Calculated properties

Calculations on FeBiTe (P2_1/c) with PBE0 yield a compression modulus of 93 GPa.
With hybrid DFT (HSE06), we obtain for TaIrCu (Cmcm) a compression modulus of 241 GPa.